Relaxed structures from a DFT study of interstitial H near the interface of orthorhombic HfO2(100) on amorphous Al2O3

They can include metastable forms and reference structures, such as a clean host or a free molecule. Learned potentials proposed many of the starting structures, and made any amorphous part.

A periodic cell (Al108HHf100O362, net moment 1 μB), relaxed in HSE06:
571
Lattice="11.312 11.2991 0 -11.2096 11.2991 0 0 0 24.4026" pbc="T T T"
O 7.133 15.246 0.046
O -4.122 15.258 0.037
O 3.592 8.147 0.086
O -7.656 8.151 0.111
O -3.782 8.672 0.112
O 7.457 8.692 0.132
O -6.776 10.736 0.089
O 4.483 10.737 0.077
O -5.03 12.893 0.087
O 6.23 12.881 0.098
O 1.376 3.394 0.154
O -2.679 6.096 0.159
O 1.427 14.703 0.158
O -6.538 15.772 0.224
O 4.724 15.771 0.238
O -2.629 17.41 0.177
O -1.226 10.053 0.363
O 10.034 10.052 0.376
O -0.18 6.453 0.517
O -9.451 10.958 0.529
O 1.805 10.964 0.514
O -2.263 13.492 0.493
O 8.989 13.475 0.49
O -0.128 17.768 0.537
Hf 6.394 11.048 0.932
Hf -4.867 11.068 0.934
Hf 4.119 6.366 1.036
Hf -2.437 4.238 1.134
Hf -9.313 12.958 1.122
Hf 1.948 12.962 1.113
Hf -2.388 15.545 1.143
Hf 4.181 17.667 1.052
Hf -0.223 8.325 1.189
Hf -0.159 19.635 1.226
Hf 1.057 5.052 1.408
Hf 3.225 9.695 1.427
Hf 1.112 16.368 1.414
Hf -3.74 7.196 1.499
Hf -8.019 9.698 1.458
Hf -1.373 11.924 1.543
Hf 9.884 11.921 1.55
Hf -5.696 14.331 1.452
Hf 5.565 14.321 1.46
Hf -3.695 18.504 1.516
O -7.449 13.101 1.814
O 3.81 13.095 1.815
O 1.512 8.557 2.047
O -3.124 10.914 1.964
O 8.138 10.899 1.981
O -0.665 3.999 2.06
O -0.613 15.336 2.079
O 1.588 19.86 2.074
O -5.359 6.16 2.224
O 5.9 6.161 2.221
O -1.836 7.908 2.407
O 5.068 10.169 2.433
O -1.796 19.21 2.426
O 0.427 1.143 2.486
O 2.79 5.624 2.506
O -6.176 10.183 2.455
O 0.486 12.449 2.477
O -3.922 14.71 2.543
O 2.848 16.932 2.518
O 7.342 14.699 2.551
O -7.404 7.969 2.716
O 3.835 7.953 2.664
O -5.168 12.51 2.678
O 6.092 12.494 2.689
O 1.631 3.381 2.764
O -2.924 5.646 2.775
O -0.728 10.255 2.83
O 1.682 14.689 2.76
O -2.879 16.952 2.793
O -0.662 21.526 2.838
O 0.371 6.314 3.11
O -4.171 8.514 3.11
O -8.604 10.885 3.135
O 2.659 10.859 3.126
O 0.448 17.665 3.125
O 7.072 8.514 3.16
O 9.423 13.048 3.224
O -1.833 13.065 3.213
O -6.333 15.23 3.214
O 4.93 15.228 3.223
Hf 2.072 7.379 3.74
Hf -2.477 9.623 3.687
Hf 8.777 9.624 3.695
Hf -6.873 11.936 3.706
Hf 4.384 11.913 3.701
Hf -0.147 2.882 3.761
Hf -4.686 5.109 3.843
Hf -0.089 14.172 3.759
Hf -4.647 16.401 3.848
Hf 2.173 18.696 3.77
Hf 5.239 8.582 4.034
Hf 3.068 4.075 4.114
Hf -1.421 6.339 4.076
Hf -5.943 8.62 4.081
Hf 0.813 10.83 4.092
Hf -10.449 10.853 4.092
Hf -3.678 13.122 4.056
Hf 7.582 13.135 4.064
Hf 3.115 15.365 4.104
Hf -1.355 17.63 4.075
O 0.858 8.79 4.602
O -3.569 11.059 4.622
O 7.692 11.056 4.649
O -8.033 13.31 4.63
O 3.23 13.299 4.613
O -1.305 4.3 4.656
O -5.826 6.58 4.696
O 5.415 6.592 4.668
O -1.223 15.605 4.664
O 1.003 20.112 4.651
O 0.153 1.287 5.116
O 2.396 5.799 5.114
O -2.093 8.082 5.078
O 4.737 10.343 5.106
O -6.583 10.365 5.105
O 0.218 12.575 5.11
O 2.459 17.112 5.118
O -2.033 19.374 5.107
O 3.361 8.102 5.244
O -4.282 14.818 5.159
O 6.969 14.836 5.173
O -5.427 12.596 5.342
O 5.828 12.62 5.343
O 1.305 3.531 5.382
O -3.199 5.808 5.359
O -7.715 8.094 5.355
O -0.939 10.334 5.407
O 10.331 10.332 5.405
O 1.372 14.823 5.385
O -3.133 17.082 5.369
O -0.202 6.538 5.818
O -4.681 8.826 5.812
O -9.186 11.047 5.837
O 2.109 11.025 5.812
O -2.404 13.308 5.817
O 8.833 13.312 5.834
O -6.854 15.609 5.824
O 4.371 15.59 5.838
O -0.14 17.845 5.829
O 6.654 8.821 5.891
H 5.739 8.49 6.284
Hf -2.545 4.069 6.393
Hf 4.217 6.425 6.369
Hf -0.294 8.592 6.372
Hf -4.774 10.865 6.369
Hf 6.503 10.955 6.398
Hf -9.264 13.082 6.383
Hf 2.011 13.05 6.37
Hf -2.484 15.33 6.384
Hf 4.264 17.645 6.386
Hf -0.224 19.904 6.376
Hf 0.98 5.126 6.709
Hf -3.527 7.395 6.701
Hf 3.304 9.606 6.71
Hf -8.004 9.66 6.729
Hf -1.259 11.901 6.711
Hf 9.999 11.913 6.714
Hf -5.742 14.173 6.719
Hf 5.524 14.185 6.734
Hf 1.021 16.41 6.716
Hf -3.35 18.602 6.767
O -5.209 6.228 7.25
O -0.723 3.955 7.289
O 6.086 6.247 7.253
O 1.52 8.54 7.282
O -2.976 10.774 7.302
O 8.294 10.777 7.317
O -7.441 13.005 7.289
O 3.832 12.998 7.287
O -0.664 15.245 7.291
O 1.587 19.84 7.293
O 0.471 1.117 7.72
O 2.745 5.657 7.698
O -1.76 7.927 7.747
O 0.53 12.404 7.711
O -3.964 14.705 7.738
O 2.795 16.942 7.698
O -6.214 10.171 7.779
O 5.099 10.161 7.782
O 7.299 14.708 7.752
O -1.644 19.207 7.79
O 1.618 3.378 8.02
O -2.838 5.648 7.961
O -7.363 7.92 7.971
O 3.858 7.927 8.008
O -0.641 10.161 8
O -5.079 12.441 8.004
O 6.191 12.449 7.998
O 1.672 14.668 8.029
O -2.75 16.929 7.973
O -0.586 21.46 7.998
O 0.39 6.247 8.446
O 7.198 8.441 8.47
O -4.098 8.475 8.453
O 2.722 10.749 8.476
O -8.56 10.757 8.493
O -1.826 13.053 8.472
O 9.435 13.052 8.479
O -6.304 15.255 8.482
O 4.952 15.259 8.485
O 0.465 17.532 8.46
Hf -0.184 2.853 9.016
Hf -4.65 5.135 8.991
Hf 2.107 7.348 8.987
Hf -2.425 9.672 9.047
Hf -6.827 11.877 9.019
Hf 4.431 11.863 9.018
Hf -0.126 14.138 9.018
Hf -4.605 16.428 8.983
Hf 2.182 18.648 8.985
Hf 8.839 9.67 9.062
Hf 3.099 4.002 9.338
Hf -1.412 6.362 9.333
Hf -10.423 10.766 9.286
Hf 0.854 10.759 9.269
Hf -5.885 8.541 9.386
Hf 5.392 8.527 9.39
Hf -3.629 13.131 9.398
Hf 7.639 13.138 9.413
Hf 3.148 15.289 9.351
Hf -1.324 17.652 9.374
O -5.906 6.5 9.818
O 5.355 6.492 9.819
O 0.94 8.764 9.908
O 3.25 13.244 9.918
O -8.019 13.256 9.914
O 0.991 20.054 9.908
O -1.234 4.334 9.98
O -3.566 11.11 9.959
O 7.699 11.11 9.96
O -1.159 15.627 9.993
O 2.439 5.717 10.23
O 2.501 17.016 10.226
O 0.198 1.194 10.279
O 0.264 12.485 10.268
O -4.215 14.871 10.329
O 7.036 14.876 10.34
O -1.995 8.091 10.395
O -1.935 19.388 10.416
O -3.228 5.858 10.517
O -6.531 10.305 10.485
O 4.737 10.296 10.482
O -3.167 17.15 10.517
O -7.744 8.033 10.633
O 3.523 8.027 10.642
O -0.982 10.387 10.596
O 10.281 10.386 10.6
O 1.305 3.466 10.686
O -5.488 12.633 10.679
O 5.778 12.629 10.677
O 1.37 14.758 10.698
O 6.741 8.849 11.003
O -4.527 8.852 11.004
O -2.357 13.315 11.149
O -0.188 6.587 11.17
O -9.163 10.884 11.175
O 2.109 10.877 11.167
O 8.899 13.318 11.154
O -6.869 15.525 11.208
O 4.392 15.525 11.213
O -0.128 17.88 11.186
Hf 1.929 12.85 11.491
Hf -9.336 12.862 11.486
Hf -2.664 4.143 11.627
Hf 4.087 6.258 11.605
Hf -0.245 8.713 11.622
Hf -2.613 15.432 11.625
Hf 4.14 17.559 11.603
Hf -0.189 20.012 11.631
Hf -4.767 10.816 11.673
Hf 6.495 10.813 11.675
Hf 0.803 5.032 11.875
Hf -3.418 7.385 11.939
Hf 0.857 16.316 11.889
Hf -3.362 18.676 11.944
Hf -7.879 9.511 12.09
Hf 3.385 9.506 12.088
Hf -1.236 11.902 12.141
Hf 10.028 11.909 12.146
Hf -5.89 14.028 12.185
Hf 5.375 14.027 12.183
O -5.375 6.785 12.332
O 5.886 6.786 12.331
O -0.853 4.091 12.633
O -0.804 15.386 12.641
O 2.362 5.897 12.713
O -2.865 10.63 12.669
O 8.399 10.63 12.67
O -7.808 13.261 12.725
O 3.456 13.259 12.726
O 2.416 17.196 12.713
O 1.495 8.499 12.761
O 1.548 19.799 12.766
O 0.404 1.627 12.899
O 0.453 12.922 12.896
O -4.118 14.677 12.938
O 7.143 14.679 12.939
O -2.956 5.682 13.071
O -1.616 8.055 13.095
O -0.197 10.305 13.081
O -2.905 16.976 13.073
O -1.56 19.352 13.102
O -0.146 21.606 13.085
O -6.066 9.779 13.16
O 5.198 9.776 13.159
O -5.114 12.222 13.173
O 6.149 12.221 13.173
O -7.455 7.687 13.396
O 3.806 7.684 13.401
O -3.896 8.212 13.816
O 7.368 8.211 13.816
O -1.86 1.939 13.888
Al -0.328 2.955 13.921
O 1.366 3.856 13.875
Al -5.652 7.757 13.872
Al 5.611 7.756 13.872
O -8.404 10.408 13.873
O 2.857 10.406 13.871
O -1.81 13.234 13.891
Al -0.278 14.246 13.924
O 1.418 15.155 13.872
Al 2.104 7.136 14.018
Al -2.616 9.472 14.047
Al 8.648 9.471 14.048
Al 2.157 18.433 14.02
O -6.803 15.069 14.108
O 4.459 15.066 14.113
Al 2.882 2.877 14.154
Al 1.19 9.879 14.164
Al 2.936 14.175 14.154
Al 1.241 21.179 14.169
Al -3.312 14.009 14.334
Al 7.949 14.008 14.333
O 0.317 6.34 14.43
O 0.371 17.637 14.434
Al -3.599 5.715 14.713
Al -1.118 7.326 14.703
Al -3.544 17.012 14.716
Al -1.061 18.626 14.71
O -5.349 6.052 14.781
O 5.915 6.051 14.781
Al -4.838 11.631 14.799
Al 6.424 11.628 14.798
Al -7.063 9.916 14.977
Al 4.197 9.914 14.977
Al 4.463 5.138 15.177
O -3.508 10.515 15.229
O 7.754 10.513 15.231
Al 4.514 16.435 15.18
O 2.752 5.79 15.333
O 1.576 8.394 15.263
O 2.804 17.089 15.333
O 1.628 19.692 15.265
O -3.19 4.119 15.392
Al 0.971 4.938 15.374
O -1.263 9.019 15.366
O -3.135 15.416 15.396
Al 1.024 16.235 15.377
O -1.209 20.319 15.372
O -6.019 8.49 15.464
O 5.245 8.489 15.464
O -4.247 13.109 15.467
O 7.017 13.106 15.466
O -8.878 13.403 15.531
O 2.372 13.407 15.529
O -0.488 3.842 15.562
O -10.492 10.944 15.607
O 0.767 10.943 15.604
O -0.433 15.136 15.566
O -2.365 6.571 15.707
O -2.312 17.871 15.709
O -6.214 11.287 15.775
O 5.046 11.286 15.773
O -8.04 9.915 16.497
O 3.22 9.914 16.497
Al -9.557 12.2 16.487
Al 1.696 12.202 16.486
Al -1.918 3.97 16.634
Al -0.291 9.928 16.555
Al -1.863 15.263 16.639
Al -0.237 21.228 16.561
O 4.426 4.861 16.93
Al 2.202 8.613 16.919
Al -3.088 10.264 16.924
Al 8.175 10.264 16.925
O 4.476 16.16 16.932
Al 2.255 19.913 16.922
Al -5.173 8.112 16.97
Al 6.091 8.112 16.97
O 1.155 5.217 17.195
Al -3.915 13.284 17.159
Al 7.348 13.283 17.158
O 1.207 16.519 17.199
O -2.217 2.315 17.257
O -3.439 8.593 17.292
O 7.825 8.593 17.295
O -2.168 13.611 17.266
Al 2.909 5.643 17.446
O -4.639 6.432 17.408
O -1.49 10.853 17.418
O 9.772 10.856 17.422
O -4.585 17.73 17.409
Al -6.931 10.967 17.463
Al 4.328 10.968 17.46
Al 2.961 16.945 17.451
Al -2.736 6.856 17.632
Al -2.682 18.155 17.633
O 0.465 1.38 17.73
O 3.085 7.362 17.741
O -3.952 11.593 17.724
O 7.315 11.594 17.727
O 0.51 12.679 17.732
O 3.139 18.663 17.744
O 0.717 9.146 17.783
O -8.423 11.952 17.835
O 2.835 11.955 17.829
O 0.771 20.447 17.789
O -5.936 9.388 17.896
O 5.326 9.389 17.892
O -4.792 14.504 17.896
O 6.47 14.505 17.887
Al -5.298 16.139 17.893
Al 5.963 16.139 17.893
O -2.298 5.061 17.965
O -2.24 16.362 17.967
O -0.979 7.141 18.229
Al -1.151 12.481 18.209
Al 10.115 12.488 18.195
O -0.926 18.446 18.232
Al 0.206 5.84 18.566
Al 0.257 17.144 18.568
O -6.179 11.579 18.996
O 5.082 11.578 18.992
Al -9.575 12.393 19.147
Al 1.685 12.401 19.144
O 3.091 5.336 19.27
Al 0.037 8.32 19.276
O 3.145 16.64 19.275
Al 0.09 19.622 19.284
Al -4.343 11.41 19.44
Al 6.919 11.407 19.441
O 1.205 6.986 19.459
O 1.258 18.289 19.463
Al -6.283 9.215 19.584
Al 4.977 9.214 19.58
O 1.658 2.846 19.718
O -3.316 6.789 19.706
Al 3.043 7.229 19.727
O 1.711 14.152 19.72
O -5.39 16.234 19.656
O 5.874 16.231 19.657
O -3.263 18.089 19.71
Al 3.095 18.531 19.733
O -1.119 2.112 19.751
O -0.458 4.734 19.762
O -6.293 7.474 19.846
O 4.966 7.473 19.841
O -8.059 9.186 19.817
O 3.201 9.185 19.811
O -1.063 13.42 19.756
O -0.405 16.042 19.769
Al -2.263 5.133 19.939
O 0.523 11.157 19.948
Al -2.211 16.437 19.945
O -10.739 11.151 19.953
O -2.469 11.486 19.977
O 8.781 11.477 20
O -1.479 8.877 20.119
O -1.426 20.177 20.128
Al 3.033 3.88 20.217
Al 3.085 15.184 20.221
O -3.183 3.697 20.303
Al -4.988 6.449 20.326
Al 6.272 6.451 20.325
O -4.858 9.983 20.338
O 6.402 9.979 20.336
O -4.439 12.925 20.35
O 6.816 12.926 20.345
O -6.787 14.129 20.302
O 4.474 14.133 20.305
O -3.133 15 20.3
Al 0.072 3.198 20.391
Al -6.789 12.38 20.427
Al 4.474 12.383 20.421
Al 0.126 14.507 20.394
Al -4.972 14.674 20.447
O -8.471 11.861 20.498
O 2.791 11.865 20.491
Al 6.289 14.674 20.455
Al -1.052 10.56 20.637
Al 10.207 10.562 20.647
Al -2.653 13.28 20.618
Al 8.603 13.273 20.618
Al -9.218 10.217 20.73
Al 2.042 10.221 20.718
O 0.811 8.923 20.948
O 0.865 20.219 20.962
Al -2.4 7.677 21.124
Al -2.349 18.978 21.133
O -1.986 5.981 21.555
O -1.937 17.282 21.564
O 3.015 7.156 21.773
O 3.07 18.459 21.787
O 2.499 4.286 21.911
O -6.233 11.606 21.948
O 5.03 11.61 21.942
O 2.553 15.593 21.915
O -3.554 8.693 22.027
O 7.707 8.696 22.039
O 0.205 2.752 22.098
O -4.877 6.241 22.063
Al -4.964 10.267 22.087
Al 6.299 10.269 22.085
O 0.255 14.066 22.102
O -4.828 17.549 22.062
O -5.025 14.817 22.261
O 6.238 14.809 22.27
O 0.459 6.338 22.425
Al 0.267 8.093 22.383
O -8.502 10.075 22.407
O 2.759 10.08 22.394
O 10.255 10.547 22.398
O -1.013 10.55 22.386
O -2.515 13.367 22.387
O 8.745 13.358 22.387
O 0.51 17.641 22.441
Al 0.318 19.395 22.4
O -5.992 8.871 22.534
O 5.266 8.875 22.527
Al 2.117 5.889 22.623
Al 2.17 17.194 22.633
Al -7.69 8.531 22.788
Al 3.567 8.532 22.767
Al 1.778 2.977 22.891
O -1.438 7.973 22.89
Al 1.829 14.285 22.894
O -1.39 19.274 22.896
Al -4.705 7.76 23.097
Al 6.548 7.767 23.102
Al -7.582 11.447 23.097
Al 3.678 11.452 23.085
Al -1.248 5.991 23.28
Al -1.199 17.301 23.291
Al -1.123 2.469 23.403
Al -2.458 9.562 23.383
Al 8.805 9.564 23.391
O -3.866 10.845 23.378
O 7.397 10.849 23.376
O -8.491 12.905 23.393
O 2.77 12.912 23.387
Al -3.966 13.795 23.362
Al -1.073 13.782 23.406
Al 7.297 13.78 23.371
Al -5.19 16.273 23.384
Al 6.071 16.266 23.391
O -1.269 4.218 23.767
O 0.809 8.919 23.805
Al 0.249 10.659 23.783
O -1.217 15.531 23.776
O 0.858 20.213 23.828
Al 0.307 21.954 23.798
O -0.154 1.109 24.219
O -0.105 12.412 24.209
O 2.413 5.815 24.348
O -5.376 6.665 24.315
O 5.881 6.669 24.315
O 2.469 17.122 24.358
